Calculated properties

Formula  Space group  Method  Bulk modulus B<sub>0</sub> [GPa]
GaHf<sub>3</sub>N<sub>2</sub>  No. 160  r2SCAN meta-GGA  191
NiRh3  I4/mmm  r2SCAN meta-GGA  257
TiMo  No. 65  r2SCAN meta-GGA  184
Ta<sub>5</sub>Mo<sub>11</sub>  No. 6  r2SCAN meta-GGA  252
Sn5S6  P-1  r2SCAN meta-GGA  18
ScV2O6  Cm  r²SCAN+U  47
LiCaH  No. 129  r2SCAN meta-GGA  21
Ni2Sb3  R-3c  r2SCAN meta-GGA  100
BaSi7N10  Pc  r2SCAN meta-GGA  177
Hf<sub>2</sub>AlC MAX phase  No. 194  r2SCAN meta-GGA  145
LaBi<sub>3</sub>Te<sub>6</sub>  No. 11  r²SCAN+rVV10  33
Er<sub>6</sub>MnTe<sub>2</sub>  No. 189  r2SCAN meta-GGA  59